With WC, we obtain for CaZrPd6B (space group #99) (remark: doubtful) a N(E) within ~0.2 eV of EF of 0.297 states/eV per atom.

Calculations on Mg3CTe (space group #221) (+0.8% biaxial strain in the (001) plane) with PBEsol (remark: without LO-TO splitting) yield a highest Γ-point phonon frequency of 535 cm⁻¹.

Calculations on Ge8S2Se5Te (space group Pm) (-1% uniaxial strain along [100]) with r²SCAN yield a theoretical band gap of 0.8 eV.

Calculations on Co2OS (space group P-6m2) (at 10 GPa) with PET-OMat-S (machine-learned potential) (remark: without LO-TO splitting) yield a highest Γ-point phonon frequency of 365 cm⁻¹.

Calculations on W2Mo5N7 (space group #187) (+3% biaxial strain in the (0001) plane, other dimensions held) with r²SCAN (remark: doubtful) yield an energy relative to the unstrained structure of 44.15 meV/atom.

Calculations on ErTlSe2 (space group #166) with PBEsol yield a frequency of the lowest Γ-point optical mode (negative values denote imaginary frequencies) of 46.03 cm⁻¹.

With LAK, we obtain for Mg3SeTe2 (space group #44) (+2.25% biaxial strain in the (010) plane) an average volume per atom of 33 A^3/atom.

Calculations on LiRu6P4 (space group #187) with LDA yield an enthalpy of formation of -0.6 eV per atom.

Calculations on MgCoO2 (space group Pmn21) with PBEsol+U (remark: not the ground state) yield a largest atomic spin magnetic moment of 2.665 μ_B.

With LDA, we obtain for Ga2AlP3 (space group Cm) (Cm order with 39% unlike pairs) an enthalpy of formation of -0.5 eV per atom.

With PW91, we obtain for ordered Hf0.75Zr0.25O2 (space group #121) (-1% uniaxial strain along [001]) an effective mass of electrons of 0.80 m_0.

Calculations on ordered Sn0.5Si0.5O2 (space group #65) with SevenNet-l3i5 (machine-learned potential) yield an average volume per atom of 10 A^3/atom.

Calculations on WC (space group #186) with LDA yield a N(E) within ~0.2 eV of EF of 0.441 states/eV per atom.

Calculations on ZnO with PBE yield a theoretical band gap of 0.7 eV. When it is measured, the band gap is 3.3 eV (298 K).

With PBEsol, we obtain for LaAlInN3 (space group #156) (on the lattice of YAlInN3) a ⟨dNN⟩ of 2.211 Å and an average distance from the La site to its 6 nearest neighbors of 2.428 Å.

Calculations on ordered In0.5Ga0.5Se0.25Te0.75 (space group #25) with PBEsol yield a N(E) within ~0.2 eV of EF of 0.399 states/eV per atom.